We ran HSEsol on PdNiPt8La2 in P6/mmm, no. 191 ((10-10) in-plane biaxial strain of -2%) and found that its calculated band gap is 0.00 eV.
When Ga7P6Sb in Cm, no. 8 is calculated with GW (G0W0@HSE06), the calculated band gap is 1.73 eV.
When Ti2FeTe4 in C2/m, no. 12 (constrained to the FeCr2Te4 lattice) is calculated with PBEsol+DMFT, the calculated band gap is 0.00 eV.
We ran rSCAN on ZrVMo2N4 in P3m1 and found that its calculated band gap is 0.00 eV.